Computed values

| Formula | Space group | Functional | Elastic constant C$_{11}$ [GPa] | Elastic constant C$_{12}$ [GPa] | Elastic constant C$_{44}$ [GPa] |
|---|---|---|---|---|---|
| CuTa4S8 | F-43m | r²SCAN | 134 | 76.7 | 51.1 |